Formula, Case, Functional, Remark, Result
amorphous InGaZnO4 with a low mass density of 5.24 g cm⁻³, "9 O atoms (those within 4 Å of the defect) at interstitial H (charge -1; as H on metal; nearest metals Ga at 1.6 Å, Zn at 3.1 Å, Zn at 3.2 Å, Ga at 3.2 Å and Zn at 3.3 Å)", r²SCAN, "not checked against measurements; a learned potential made the glass; usually not the lowest form at this charge; without the cell's charged background, about 0.2 eV higher per unit of positive charge", average initial-state O 1s core-level binding energy shift relative to the same atoms in the defect-free structure -0.14 eV
amorphous indium-gallium oxide (2:1 In:Ga), "O atom (bonded to 4 In; 4.00 Å from the defect) at interstitial H (charge +1; as a hydroxyl; nearest metals In at 2.6 Å, In at 2.6 Å, In at 2.9 Å, In at 3.2 Å and Ga at 3.4 Å)", r²SCAN, "not checked against measurements; a learned potential made the glass; without the cell's charged background, about 0.2 eV higher per unit of positive charge; with the core hole its sign may differ", "O 1s binding energy shift in the initial-state approximation, relative to the O mean in the pristine film 0.27 eV; initial-state O 1s core-level shift (CLS) from the same atom's binding energy in the pristine structure 0.32 eV"
the reaction Ru(tmm)(CO)3* → Ru(CH2C(CH)CH2)(CO)3* + H* on Al-terminated RuAl(100) precovered with 1.9 tmm per nm², "1.61 nm² cell, tmm: trimethylenemethane", RPBE//rev-vdW-DF2, -, "transition-state destabilization relative to the clean surface, both energies referenced to the gas (positive = less stable) 0.26 eV"
the gas-phase dissociative electron attachment e⁻ + Hguan → (CH3)2NC(NH)NCH(CH3)2⁻ + iPr, "parent molecule: N,N'-diisopropyl-N'',N''-dimethylguanidine", r2SCAN-D4//ωB97X-D3(BJ), not checked against measurements, minimum energy thermochemically required for the reaction at 0 K 0.96 eV